Calculated properties

compound & symmetry & system & method & remark & result \\
\hline
BaAg$_2$SnS$_4$ (001) & I222 & terminated by Ag over 2 S, from the bulk band edges & r²SCAN & - & ionisation energy 4.8 eV \\
monoclinic zirconium dioxide & P2$_1$/c & C–Y complex (C$_\text{O}$–Y$_\text{Zr}$) & HSE & C_O–Y_Zr(+5) may not be converged & transition level ε(5+/3+) measured from the VBM 2.53 eV; transition level ε(5+/3+) measured down from the CBM 2.68 eV \\
ordered SnSe$_{1.5}$S$_{0.5}$ & Pm & - & HSE & - & theoretical electronic band gap of a single layer 1.53 eV \\
Ba$_2$SrO$_3$ & Immm & N-for-O substitution (N$_\text{O}$), Wyckoff position 2d (0.5, 0, 0.5) & r2SCAN with HSE06 band edges & - & zero-phonon line (ZPL) for hole capture at q = -1 2.21 eV; reorganization energy for hole capture by the q = -1 defect 0.76 eV; mean energy of the phonons coupled to hole capture by a centre of charge -1 37 meV; lower limit on the Huang–Rhys factor for hole capture by a center of charge -1 20.5; classical activation energy for non-radiative capture of a hole by the defect with charge -1 0.69 eV; emission peak energy for radiative hole capture in charge state -1 1.45 eV \\
tilasite (CaMg(AsO$_4$)F) & - & Mn-for-Mg substitution (Mn$_\text{Mg}$), in the growth limit that most favours this defect & r2SCAN with HSE06 band edges & - & energy of formation for net charge +2 with the electron chemical potential at the VBM -4.56 eV; energy of formation for net charge +1 with the electron chemical potential at the VBM -2.76 eV; energy of formation for net charge 0 with the electron chemical potential at the VBM 0.31 eV \\
ordered Mg$_{0.25}$Cd$_{0.75}$Te (010) & Amm2 & terminated by MgCdTe$_2$ over Cd$_2$Te$_2$, from the bulk band edges & HSE & - & ionisation energy 5.8 eV \\
BaZr$_{0.619}$Sn$_{0.381}$O$_3$ & Pm$\bar{3}$m & substitutionally disordered alloy & r²SCAN & - & ΔH$_f$ -3.2 eV per atom \\
SrMgB$_2$O$_5$ & P2$_1$/c & Be-for-B substitution (Be$_\text{B}$), Wyckoff position 4e at (0.18, 0.09, 0.43) & r2SCAN with HSE06 band edges & - & unpaired electron number in the q = +1 state 0.00; unpaired electron number in the q = 0 state 1; unpaired electron number in the q = -1 state 0.00 \\
Pt5InP & P4/mmm & (001) surface, ending in half a plane of P over 2 Pt & r²SCAN & - & work function φ 5.5 eV \\
Bi3ScS6 & R-3 & (11-20) surface, ending in Bi over S & r2SCAN+rVV10 & - & surface energy per unit area 0.4 J/m² \\
LaCmO$_2$Br$_2$ & P4mm & - & r2SCAN+rVV10 & - & Cm–O nearest-neighbor distance 2.34 angstrom; nearest-neighbour La–O distance 2.38 angstrom; Cm–Br nearest-neighbor distance 3.24 angstrom; nearest-neighbour La–Br distance 3.24 angstrom \\
Ag$_3$Hf$_2$F$_{14}$ (110) & P$\bar{1}$ & terminated by F over Ag, from the bulk band edges & r²SCAN & - & E$_{vac}$ − E$_{CBM}$ 7.3 eV \\